Computed values

Crystal, Symmetry, Theory, in-plane electron effective mass [m₀], n-type DOS effective mass [m₀], Effective density of states in the conduction band at 300 K [cm^-3], gap to the next-higher conduction band in the same spin channel [eV], Hole effective mass m_h* [m₀], Effective mass of holes within the layers [m₀]
TiGeSe3, P-1, r2SCAN+rVV10, 1.7, 5.5, 3.3e+20, 0.01, 1.1, 0.82